We ran HSE06 on a single oxygen vacancy with 2 extra F near the amorphous SiO2/amorphous InGaZnO4 heterointerface (model 2) (0.5 Å into the a-InGaZnO4 from interface 2) (remark: one site in one model; the defect moves or rebonds away from this site; a lower structure may be missing; not checked against measurements) and found that its interstitial-F binding energy (positive if bound) relative to 2 separate F_i 5.4 Å into amorphous SiO2, Fermi energy at the a-InGaZnO4 VBM is 1.05 eV, its EB (bound if positive) relative to 2 separate interstitial F atoms at 5.4 Å in a-SiO2, for EF = E_midgap(a-InGaZnO4) is 3.68 eV and its energy gained by binding 2 separate interstitial F atoms from 5.4 Å into a-SiO2 (positive if bound), EF at the bottom of the a-InGaZnO4 conduction band is 5.08 eV.